crystal  space group  case  method  adsorption height of N relative to the highest film atom [Å]  shortest N–Nb adsorbate–substrate distance [Å]
niobium  Im3̄m, no. 229  unsupported 0.7-nm-thick nanosheet with (110) faces, made, 3 atomic layers, with 6.4 N atoms/nm² adsorbed in an ordered layer on the top face  r2SCAN  0.77  1.96